First-principles data

We ran PBEsol on F<sub>6</sub>InSb [R-3, no. 148] (-1.5% biaxial strain in the (0001) plane) and found that its E<sub>strained</sub> − E<sub>unstrained</sub> is 1.043 meV per atom and its avg. in-plane stress (+ = tension) is -0.112 GPa.